When Zn<sub>3</sub>WN<sub>4</sub> in No. 121 is calculated with PBEsol, the G<sub>H</sub> is 63.91 GPa, the Young's modulus (Voigt–Reuss–Hill average) is 169.4 GPa, the elastic stiffness coefficient c<sub>11</sub> is 221.6 GPa, the elastic stiffness coefficient c<sub>12</sub> is 130.9 GPa and the elastic stiffness coefficient c<sub>13</sub> is 133.8 GPa.
We ran rVV10 on Hg<sub>4</sub>Te<sub>3</sub>Se in No. 6 and found that its G<sub>H</sub> is 8.03 GPa, its Young's modulus (Voigt–Reuss–Hill average) is 21.62 GPa, its maximum phonon frequency at Γ (simulation cell) is 153.6 cm⁻¹, its formation energy referenced to the Pnma phases of HgSe and HgTe is 4.728 meV atom⁻¹ and its Poisson's ratio (Hill) is 0.345.
We ran SevenNet-l3i5 (machine-learned potential) on InGa3Sb2 in P-3m1 and found that its G<sub>H</sub> is 2.33 GPa, its Young's modulus (Voigt–Reuss–Hill average) is 6.83 GPa, its maximum phonon frequency at Γ (simulation cell) is 82.81 cm⁻¹, its Poisson's ratio (Hill) is 0.469, its polycrystalline longitudinal elastic wave velocity v<sub>l</sub> is 2.493 km s⁻¹ and its polycrystalline shear wave velocity is 0.606 km s⁻¹.
We ran MACE-MPA-0 (machine-learned potential) on RuRh4Al5 in P4/m and found that its G<sub>H</sub> is 121.8 GPa, its Young's modulus (Voigt–Reuss–Hill average) is 305.1 GPa, its elastic stiffness coefficient c<sub>11</sub> is 367.2 GPa, its elastic stiffness coefficient c<sub>12</sub> is 122.9 GPa, its elastic stiffness coefficient c<sub>13</sub> is 128.8 GPa and its elastic stiffness coefficient c<sub>33</sub> is 355.0 GPa.
We ran PBEsol on GeSi<sub>3</sub> in No. 10 and found that its G<sub>H</sub> is 59.23 GPa, its Young's modulus (Voigt–Reuss–Hill average) is 145.0 GPa, its Poisson's ratio (Hill) is 0.224, its theoretical Vickers hardness (H<sub>v</sub>, empirical model) is 8.944 GPa and its polycrystalline longitudinal elastic wave velocity v<sub>l</sub> is 7.268 km s⁻¹.
We ran PET-OMat-S (machine-learned potential) on CdZn<sub>3</sub>SeTe<sub>3</sub> in No. 25 and found that its G<sub>H</sub> is 19.08 GPa, its Young's modulus (Voigt–Reuss–Hill average) is 49.73 GPa, its Poisson's ratio (Hill) is 0.303, its polycrystalline longitudinal elastic wave velocity v<sub>l</sub> is 3.537 km s⁻¹, its polycrystalline shear wave velocity is 1.879 km s⁻¹ and its θ<sub>D</sub> from elastic constants is 202.1 K.
We ran PET-OMat-S (machine-learned potential) on TiRhPdCu in No. 47 and found that its G<sub>H</sub> is 85.59 GPa, its Young's modulus (Voigt–Reuss–Hill average) is 222.2 GPa, its Poisson's ratio (Hill) is 0.298, its polycrystalline longitudinal elastic wave velocity v<sub>l</sub> is 5.597 km s⁻¹, its polycrystalline shear wave velocity is 3.003 km s⁻¹ and its θ<sub>D</sub> from elastic constants is 414.0 K.
When CdAlAsO in No. 29 is calculated with MACE-MPA-0+D3(BJ) (machine-learned potential), the G<sub>H</sub> is 17.48 GPa, the Young's modulus (Voigt–Reuss–Hill average) is 48.96 GPa, the maximum phonon frequency at Γ (simulation cell) is 631.7 cm⁻¹, the Poisson's ratio (Hill) is 0.400, the polycrystalline longitudinal elastic wave velocity v<sub>l</sub> is 4.543 km s⁻¹ and the polycrystalline shear wave velocity is 1.853 km s⁻¹.
We ran PBEsol+D3(BJ) on Mg3HgS4 in Cmmm and found that its G<sub>H</sub> is 44.85 GPa, its Young's modulus (Voigt–Reuss–Hill average) is 114.7 GPa, its Poisson's ratio (Hill) is 0.278, its polycrystalline longitudinal elastic wave velocity v<sub>l</sub> is 5.598 km s⁻¹ and its polycrystalline shear wave velocity is 3.103 km s⁻¹.
When Ba<sub>2</sub>AuO<sub>2</sub>Br in No. 166 is calculated with PBEsol, the G<sub>H</sub> is 13.89 GPa, the Young's modulus (Voigt–Reuss–Hill average) is 37.82 GPa, the elastic stiffness coefficient c<sub>11</sub> is 70.74 GPa, the elastic stiffness coefficient c<sub>12</sub> is 40.88 GPa and the elastic stiffness coefficient c<sub>13</sub> is 30.93 GPa.
We ran Stillinger-Weber (force field) on CdHgSeTe in No. 6 and found that its G<sub>H</sub> is 19.89 GPa, its Young's modulus (Voigt–Reuss–Hill average) is 52.28 GPa, its Poisson's ratio (Hill) is 0.314, its polycrystalline longitudinal elastic wave velocity v<sub>l</sub> is 3.237 km s⁻¹, its polycrystalline shear wave velocity is 1.685 km s⁻¹ and its θ<sub>D</sub> from elastic constants is 179.1 K.
We ran SevenNet-l3i5 (machine-learned potential) on Rb<sub>2</sub>AcLaSe<sub>4</sub> in No. 10 and found that its G<sub>H</sub> is 15.40 GPa, its Young's modulus (Voigt–Reuss–Hill average) is 38.98 GPa, its Poisson's ratio (Hill) is 0.266, its polycrystalline longitudinal elastic wave velocity v<sub>l</sub> is 3.132 km s⁻¹, its polycrystalline shear wave velocity is 1.770 km s⁻¹ and its θ<sub>D</sub> from elastic constants is 177.5 K.
When B2 ScRu in No. 221 is calculated with PET-OMAD-S (machine-learned potential), the G<sub>H</sub> is 48.80 GPa, the Young's modulus (Voigt–Reuss–Hill average) is 131.3 GPa, the elastic stiffness coefficient c<sub>11</sub> is 227.2 GPa, the elastic stiffness coefficient c<sub>12</sub> is 98.07 GPa, the elastic stiffness coefficient c<sub>44</sub> is 40.43 GPa and the Poisson's ratio (Hill) is 0.345. As measured, ScRu (Pm-3m) has a Young's modulus of 155 GPa (B2).
We ran PBEsol on In<sub>8</sub>PAs<sub>6</sub>Sb in No. 160 and found that its G<sub>H</sub> is 25.49 GPa, its Young's modulus (Voigt–Reuss–Hill average) is 66.18 GPa, its elastic stiffness coefficient c<sub>11</sub> is 93.37 GPa, its elastic stiffness coefficient c<sub>12</sub> is 38.04 GPa, its elastic stiffness coefficient c<sub>13</sub> is 31.77 GPa and its elastic stiffness coefficient c<sub>33</sub> is 101.3 GPa.
When TiTaWRu in No. 99 is calculated with MACE-MPA-0 (machine-learned potential), the G<sub>H</sub> is 104.2 GPa, the Young's modulus (Voigt–Reuss–Hill average) is 272.0 GPa, the elastic stiffness coefficient c<sub>11</sub> is 400.8 GPa, the elastic stiffness coefficient c<sub>12</sub> is 145.7 GPa, the elastic stiffness coefficient c<sub>13</sub> is 140.8 GPa and the elastic stiffness coefficient c<sub>33</sub> is 440.3 GPa.
We ran SevenNet-l3i5 (machine-learned potential) on Mo<sub>3</sub>Cu<sub>2</sub> in No. 139 (remark: doubtful: it relaxed to a cell whose proportions differ from the given one's by over 8%) and found that its G<sub>H</sub> is 55.90 GPa, its Young's modulus (Voigt–Reuss–Hill average) is 154.4 GPa, its elastic stiffness coefficient c<sub>11</sub> is 251.9 GPa, its elastic stiffness coefficient c<sub>12</sub> is 205.6 GPa, its elastic stiffness coefficient c<sub>13</sub> is 193.2 GPa and its elastic stiffness coefficient c<sub>33</sub> is 265.3 GPa.
We ran PET-OMAD-S+D3(BJ) (machine-learned potential) on Ga<sub>2</sub>SiTe in No. 122 and found that its G<sub>H</sub> is 28.21 GPa, its Young's modulus (Voigt–Reuss–Hill average) is 73.34 GPa, its elastic stiffness coefficient c<sub>11</sub> is 86.03 GPa, its elastic stiffness coefficient c<sub>12</sub> is 48.84 GPa, its elastic stiffness coefficient c<sub>13</sub> is 48.37 GPa and its elastic stiffness coefficient c<sub>33</sub> is 86.51 GPa.
When Sc<sub>2</sub>PdGa<sub>3</sub> in No. 156 is calculated with PET-MAD-S 1.6 (machine-learned potential), the G<sub>H</sub> is 45.93 GPa, the Young's modulus (Voigt–Reuss–Hill average) is 117.6 GPa, the elastic stiffness coefficient c<sub>11</sub> is 160.0 GPa, the elastic stiffness coefficient c<sub>12</sub> is 87.04 GPa, the elastic stiffness coefficient c<sub>13</sub> is 50.70 GPa and the elastic stiffness coefficient c<sub>33</sub> is 122.7 GPa.
When OsRuAs4 in P2/m is calculated with PBEsol, the G<sub>H</sub> is 121.1 GPa, the Young's modulus (Voigt–Reuss–Hill average) is 296.0 GPa, the Poisson's ratio (Hill) is 0.222, the polycrystalline longitudinal elastic wave velocity v<sub>l</sub> is 5.887 km s⁻¹ and the polycrystalline shear wave velocity is 3.520 km s⁻¹.
We ran PET-OMAD-S (machine-learned potential) on In<sub>3</sub>AlN<sub>2</sub>SbP in No. 8 and found that its G<sub>H</sub> is 29.74 GPa, its Young's modulus (Voigt–Reuss–Hill average) is 79.36 GPa, its maximum phonon frequency at Γ (simulation cell) is 648.9 cm⁻¹, its Poisson's ratio (Hill) is 0.334, its polycrystalline longitudinal elastic wave velocity v<sub>l</sub> is 4.627 km s⁻¹ and its polycrystalline shear wave velocity is 2.308 km s⁻¹.
We ran PET-OMat-S (machine-learned potential) on InAl<sub>3</sub>AsBi<sub>3</sub> in No. 38 and found that its G<sub>H</sub> is 21.73 GPa, its Young's modulus (Voigt–Reuss–Hill average) is 55.44 GPa, its Poisson's ratio (Hill) is 0.276, its polycrystalline longitudinal elastic wave velocity v<sub>l</sub> is 3.496 km s⁻¹, its polycrystalline shear wave velocity is 1.945 km s⁻¹ and its θ<sub>D</sub> from elastic constants is 202.2 K.
When IrCoSi<sub>2</sub> in No. 31 is calculated with PET-OMat-S (machine-learned potential), the G<sub>H</sub> is 85.69 GPa, the Young's modulus (Voigt–Reuss–Hill average) is 224.3 GPa, the Poisson's ratio (Hill) is 0.309, the polycrystalline longitudinal elastic wave velocity v<sub>l</sub> is 5.668 km s⁻¹, the polycrystalline shear wave velocity is 2.980 km s⁻¹ and the θ<sub>D</sub> from elastic constants is 419.6 K.
When MnCrAl in No. 129 is calculated with PET-OMat-S (machine-learned potential), the G<sub>H</sub> is 110.6 GPa, the Young's modulus (Voigt–Reuss–Hill average) is 273.5 GPa, the elastic stiffness coefficient c<sub>11</sub> is 307.7 GPa, the elastic stiffness coefficient c<sub>12</sub> is 102.9 GPa, the elastic stiffness coefficient c<sub>13</sub> is 118.6 GPa and the elastic stiffness coefficient c<sub>33</sub> is 261.5 GPa.
When HfW<sub>2</sub>NbSi<sub>4</sub> in No. 6 is calculated with MACE-MPA-0 (machine-learned potential), the G<sub>H</sub> is 70.03 GPa, the Young's modulus (Voigt–Reuss–Hill average) is 186.8 GPa, the Poisson's ratio (Hill) is 0.333, the polycrystalline longitudinal elastic wave velocity v<sub>l</sub> is 5.232 km s⁻¹, the polycrystalline shear wave velocity is 2.616 km s⁻¹ and the θ<sub>D</sub> from elastic constants is 352.4 K.
We ran PET-MAD-S 1.6 (machine-learned potential) on ZnCd<sub>3</sub>SeTe<sub>3</sub> in No. 25 and found that its G<sub>H</sub> is 15.55 GPa, its Young's modulus (Voigt–Reuss–Hill average) is 41.52 GPa, its Poisson's ratio (Hill) is 0.335, its polycrystalline longitudinal elastic wave velocity v<sub>l</sub> is 3.332 km s⁻¹, its polycrystalline shear wave velocity is 1.660 km s⁻¹ and its θ<sub>D</sub> from elastic constants is 175.1 K.
We ran PBEsol on BaAs<sub>2</sub>Bi in No. 12 and found that its G<sub>H</sub> is 14.85 GPa, its Young's modulus (Voigt–Reuss–Hill average) is 38.63 GPa, its Poisson's ratio (Hill) is 0.301, its polycrystalline longitudinal elastic wave velocity v<sub>l</sub> is 2.756 km s⁻¹, its polycrystalline shear wave velocity is 1.470 km s⁻¹ and its θ<sub>D</sub> from elastic constants is 157.4 K.
When Ag<sub>2</sub>SiS<sub>3</sub> in No. 36 is calculated with MACE-MPA-0 (machine-learned potential), the G<sub>H</sub> is 13.26 GPa, the Young's modulus (Voigt–Reuss–Hill average) is 36.56 GPa, the Poisson's ratio (Hill) is 0.378, the polycrystalline longitudinal elastic wave velocity v<sub>l</sub> is 3.987 km s⁻¹, the polycrystalline shear wave velocity is 1.764 km s⁻¹ and the θ<sub>D</sub> from elastic constants is 211.3 K.
We ran PET-OMAD-S (machine-learned potential) on CuYIn in No. 194 and found that its G<sub>H</sub> is 35.73 GPa, its Young's modulus (Voigt–Reuss–Hill average) is 92.14 GPa, its Poisson's ratio (Hill) is 0.289, its polycrystalline longitudinal elastic wave velocity v<sub>l</sub> is 4.112 km s⁻¹, its polycrystalline shear wave velocity is 2.239 km s⁻¹ and its θ<sub>D</sub> from elastic constants is 270.6 K.
When Ru<sub>2</sub>CuAl<sub>3</sub> in No. 123 is calculated with PET-OMat-S (machine-learned potential), the G<sub>H</sub> is 92.85 GPa, the Young's modulus (Voigt–Reuss–Hill average) is 233.6 GPa, the elastic stiffness coefficient c<sub>11</sub> is 267.3 GPa, the elastic stiffness coefficient c<sub>12</sub> is 121.5 GPa, the elastic stiffness coefficient c<sub>13</sub> is 96.34 GPa and the elastic stiffness coefficient c<sub>33</sub> is 284.6 GPa.
When Sr<sub>2</sub>Sn<sub>4</sub>SbAs<sub>3</sub> in No. 8 is calculated with PBEsol, the G<sub>H</sub> is 30.15 GPa, the Young's modulus (Voigt–Reuss–Hill average) is 73.98 GPa, the maximum phonon frequency at Γ (simulation cell) is 178.2 cm⁻¹, the formation energy referenced to the R-3m phases of SrSn<sub>2</sub>Sb<sub>2</sub> and SrSn<sub>2</sub>As<sub>2</sub> is 9.476 meV atom⁻¹, the Poisson's ratio (Hill) is 0.227 and the polycrystalline longitudinal elastic wave velocity v<sub>l</sub> is 3.813 km s⁻¹.
When K2NaNbO4 in I-4 is calculated with PBEsol, the G<sub>H</sub> is 10.00 GPa, the Young's modulus (Voigt–Reuss–Hill average) is 27.18 GPa, the elastic stiffness coefficient c<sub>11</sub> is 63.21 GPa, the elastic stiffness coefficient c<sub>12</sub> is 27.33 GPa and the elastic stiffness coefficient c<sub>13</sub> is 33.19 GPa.
We ran SevenNet-0 (machine-learned potential) on Lu<sub>3</sub>GaN in No. 221 and found that its G<sub>H</sub> is 40.22 GPa, its Young's modulus (Voigt–Reuss–Hill average) is 105.1 GPa, its elastic stiffness coefficient c<sub>11</sub> is 180.8 GPa, its elastic stiffness coefficient c<sub>12</sub> is 45.76 GPa, its elastic stiffness coefficient c<sub>44</sub> is 28.05 GPa and its Poisson's ratio (Hill) is 0.307.